the first-formed intermediate in the aqueous reaction of HF2⁻ with the ScN model cluster Sc(OH)F(H2O)-NHSc(OH)2(H2O) that breaks the scandium–nitrogen bond (3 further explicit waters, etchant at 1 mol/L, a path on which the metal first binds the new group; at this point: with the bond whole and a new group other than water on the metal) was studied in B3LYP-D4/C-PCM, where its Sc-N bond distance (bond to the leaving group) equals 2.262 Å.